DFT results

compound & symmetry & case & experiment & theory & result \\
\hline
MgTiO3 & R-3c & - & MgTiO3 (geikielite, rhombohedral, R-3): density 3.896 g/cm³ (X-ray) & PBEsol & lattice constant a 5.174 Å; lattice parameter c 13.17 Å; crystal density 3.920 g/cm^3; mean distance to the closest neighbouring atom 1.956 Å; distance from magnesium to the closest atom in its first coordination shell 1.980 Å; longest center-to-vertex distance in the Mg coordination polyhedron 1.980 Å \\
Nb2O5 & Cmmm & uniaxially strained by +2% along [001], zero transverse strain & - & PBEsol & mean distance to the closest neighbouring atom 1.941 Å; distance from niobium to the closest atom in its first coordination shell 1.898 Å; longest center-to-vertex distance in the Nb coordination polyhedron 2.208 Å \\